[r2SCANh] In15GeIrSi7O40 (P1): calculated SOC-corrected band gap = 1.56 eV, formation energy with respect to competing phases = 78 meV per atom
[r2SCANh] TlAg12Ga5B6O24 (C2): calculated SOC-corrected band gap = 1.38 eV, D_calc = 6.96 g/cm^3, formation energy with respect to competing phases = 80 meV per atom
[DFT-HSE06] AgCu9Be5Si5Te20 (I-4): calculated SOC-corrected band gap = 1.02 eV
[DFT-HSE06] ordered Na0.25Li1.75ZnGeSe2S2 (P1): calculated SOC-corrected band gap = 2.91 eV
[DFT-HSE06] In9AlSb2As8 (P-4): calculated SOC-corrected band gap = 0.44 eV
[r2SCANh] Mg11InSe4S8 (P1): calculated SOC-corrected band gap = 1.44 eV, D_calc = 2.74 g/cm^3, formation energy with respect to competing phases = 76 meV per atom
[r2SCANh] Lu12AgTa3O28 (P2): calculated SOC-corrected band gap = 1.32 eV, D_calc = 9.58 g/cm^3, formation energy with respect to competing phases = 52 meV per atom
[r2SCANh] UZr23CO23N16 (Pm): calculated SOC-corrected band gap = 2.42 eV, D_calc = 5.32 g/cm^3, formation energy with respect to competing phases = 47 meV per atom